Simulation summary

HfNiPdIn in F-43m / DFT (r2SCAN) / reflectance at a wavelength of 450 nm: 39 % / reflectance at a wavelength of 550 nm: 42 % / reflectance at a wavelength of 633 nm: 47 % / reflectance at a wavelength of 650 nm: 46 %
PbBi2Se4 in R-3m / r2SCAN+rVV10 / volume: 29.0 Å³ per atom